Calculated properties

compound	symmetry	system	functional	remark	result
monoclinic hafnium oxide	-	Ti at an interstitial site (Ti(i)), lowest formation energy configuration for each q	DD-r2SCAN	not checked against measurements	relaxation volume in charge state +3 with the Fermi level at the valence band maximum 6.9 Å3; relaxation volume in charge state +3 with the Fermi level at the conduction band minimum 10.7 Å3
quartz (silica)	P3_221	N–P complex (NO–PSi), lowest formation energy configuration for each q	HSE06 hybrid DFT	not checked against measurements	relaxation volume in charge state 0 -5.7 Å3; dE_f/dε for biaxial strain in the (001) plane, tension positive, q = 0 19 meV/%; lowest slope of formation energy vs. tensile strain among defect orientations, uniaxial stress along [100], charge 0 2 meV/%; strain derivative of the defect formation energy for uniaxial stress along [100] (tensile strain positive), charge state 0, maximum over defect orientations 21 meV/%
Mo	Im-3m	Ni on Mo's site next to a vacancy of Mo, in the lowest form on its migration path	RPBE	the same calculation in PBEsol missed its lab check	relaxation volume -9.6 Å3
zinc-blende SiGe	-	P–F complex (P(Ge)–F(i)), chemically ordered alloy, most stable configuration at every charge state	DD-r2SCAN	not checked against measurements	relaxation volume in charge state 0 2.8 Å3; dE_f/dε for biaxial strain in the (001) plane, tension positive, q = 0 -20 meV/%; lowest slope of formation energy vs. tensile strain among defect orientations, uniaxial stress along [110], charge 0 -10 meV/%; strain derivative of the defect formation energy for uniaxial stress along [110] (tensile strain positive), charge state 0, maximum over defect orientations -9 meV/%
monoclinic IGZO	P2/m	Ga–N complex (GaZn–NO), cations ordered, energetically most favourable configuration at each charge	HSE06 hybrid DFT	not checked against measurements	relaxation volume in charge state 0 -0.9 Å3; dE_f/dε for biaxial strain in the (001) plane, tension positive, q = 0 33 meV/%; strain coefficient of the formation energy for uniaxial stress along [100], tension positive, charge state q = 0 12 meV/%
c-silicon	-	C–vacancy complex (CSi–VSi), minimum-energy geometry along the jump path	r2SCAN meta-GGA	a rival form or path lies close; this method missed its lab check	relaxation volume in charge state 0 -28.5 Å3
β-silicon nitride	P6_3/m	H–O complex (H(i)–O(i)), lowest formation energy configuration for each q	r2SCAN meta-GGA	not checked against measurements	relaxation volume in charge state +1 with the Fermi level at the valence band maximum 3.4 Å3; relaxation volume in charge state +1 with the Fermi level at the conduction band minimum 5.7 Å3; slope of defect formation energy vs. (001) biaxial tensile strain, charge state +1, Fermi level at VBM -110 meV/%; strain sensitivity of the defect formation energy under [100] uniaxial tensile stress, signed minimum over orientations (q = +1, Fermi level at VBM) -71 meV/%; max. dE_f/dε over orientations (uniaxial stress ∥ [100], tensile ε > 0, q = +1, E_F = E_VBM) -2 meV/%
α-Al2O3	R-3c	C on Al's site next to C on Al's site, in its lowest form at each charge	r2SCAN meta-GGA	not checked against measurements	relaxation volume in charge state +2 with the Fermi level at the valence band maximum 2.7 Å3; relaxation volume in charge state +2 with the Fermi level at the conduction band minimum 18.6 Å3; slope of defect formation energy vs. (001) biaxial tensile strain, charge state +2, Fermi level at VBM 312 meV/%; strain sensitivity of the defect formation energy under [100] uniaxial tensile stress, signed minimum over orientations (q = +2, Fermi level at VBM) 63 meV/%; max. dE_f/dε over orientations (uniaxial stress ∥ [100], tensile ε > 0, q = +2, E_F = E_VBM) 145 meV/%
4H-SiC	P63mc	F on C's site next to N on C's site, in its lowest form at each charge	HSE06 hybrid DFT	not checked against measurements	relaxation volume in charge state -1 with the Fermi level at the valence band maximum 6.0 Å3; relaxation volume in charge state -1 with the Fermi level at the conduction band minimum 5.7 Å3; slope of defect formation energy vs. (001) biaxial tensile strain, charge state -1, Fermi level at VBM -10 meV/%; strain sensitivity of the defect formation energy under [100] uniaxial tensile stress, signed minimum over orientations (q = -1, Fermi level at VBM) -23 meV/%; max. dE_f/dε over orientations (uniaxial stress ∥ [100], tensile ε > 0, q = -1, E_F = E_VBM) 25 meV/%
B20 cobalt monosilicide	P2_13	Ir-for-Co substitution (IrCo)	r2SCAN meta-GGA	not checked against measurements	relaxation volume 6.5 Å3; rate of change of formation energy with (001) in-plane biaxial tensile strain -123 meV/%; strain derivative of the defect formation energy under uniaxial tension along [100] -44 meV/%
cubic boron nitride	F-43m	C–H complex (C(N)–H(i)), lowest formation energy configuration for each q	DD-r2SCAN	the pair may not be bound; not checked against measurements	relaxation volume in charge state -2 with the Fermi level at the valence band maximum 7.3 Å3; relaxation volume in charge state -2 with the Fermi level at the conduction band minimum 6.1 Å3; lower bound over defect orientations of the formation energy change per unit tensile biaxial strain in the (001) plane, charge -2, Fermi level at VBM -300 meV/%; maximum dE_f/dε over defect orientations for biaxial tensile strain in the (001) plane, q = -2, E_F at the VBM -278 meV/%; strain sensitivity of the defect formation energy under [110] uniaxial tensile stress, signed minimum over orientations (q = -2, Fermi level at VBM) -173 meV/%; max. dE_f/dε over orientations (uniaxial stress ∥ [110], tensile ε > 0, q = -2, E_F = E_VBM) -129 meV/%
wurtzite GaN	P63mc	B on Ga's site next to interstitial N, in its lowest form at each charge	r2SCAN meta-GGA	not checked against measurements	relaxation volume in charge state -1 with the Fermi level at the valence band maximum -0.9 Å3; relaxation volume in charge state -1 with the Fermi level at the conduction band minimum -6.6 Å3; slope of defect formation energy vs. (001) biaxial tensile strain, charge state -1, Fermi level at VBM -43 meV/%; strain sensitivity of the defect formation energy under [100] uniaxial tensile stress, signed minimum over orientations (q = -1, Fermi level at VBM) -74 meV/%; max. dE_f/dε over orientations (uniaxial stress ∥ [100], tensile ε > 0, q = -1, E_F = E_VBM) 105 meV/%